Calculated properties

r²SCAN+U predicts that K₂Mn₃F₁₂ (space group C222) has a formation enthalpy of -2.8 eV atom⁻¹.

r²SCAN+rVV10 predicts that KNiTeO₆ (space group P312) has a formation enthalpy of -1.1 eV atom⁻¹.